Calculated properties

At the r²SCAN ΔSCF on r²SCAN+rVV10 geometries level, a surface Si atom (bonded to 3 Si, and to C of the adsorbate; 0.3 Å below the adsorbate-free surface's top heavy atom) beside reacted acetylacetone (enol) (split into C5H7O (on Si) and OH (on Si)) on clean Si(100)-p(2×2) with buckled dimers (coverage 0.85 × 10¹⁴ cm⁻²) (remark: other products may be lower) shows a core-level Si 2p3/2 binding energy (from the vacuum level of the adsorbate-free surface, calibrated to one measured line) of 104.63 eV, a core-level Si 2p3/2 binding-energy shift (relative to the substrate's own line) of 0.39 eV, an initial-state part of the Si 2p3/2 shift (relative to the substrate's own line) of 0.24 eV and a final-state (screening) part of the Si 2p3/2 shift (relative to the substrate's own line) of 0.15 eV.
At the PBEsol ΔSCF on r²SCAN+rVV10 geometries level, a Si atom (in C5H13O2Si; bonded to 2 O and C, and to O of the surface) of the adsorbed product of the step O-H* + Si(nPr)(OMe)3 → O-Si(nPr)(OMe)2* + MeOH on OH-terminated α-cristobalite SiO2(101) bearing 4.9 single Si–OH groups per square nanometer (coverage 0.61 × 10¹⁴ cm⁻²) (remark: its lab check passed, but had no case like this; the product may have lower forms) shows a core-level Si 2p3/2 binding energy (from the vacuum level of the adsorbate-free surface, calibrated to one measured line) of 107.80 eV and a core-level Si 2p3/2 binding-energy shift (relative to the substrate's own line) of -0.61 eV.